Simulation summary

β-Si3N4(0001) bearing 6.0 NH2 groups and 6.0 NH groups per nm², reaction N-H* + Sb(NMe2)3 → N-Sb(NMe2)2* + HNMe2 (first ligand exchange), lateral cell area of 1.50 nm² / r2SCAN+rVV10 / Sb–N distance for the bond formed in the reaction, in the product: 2.02 angstrom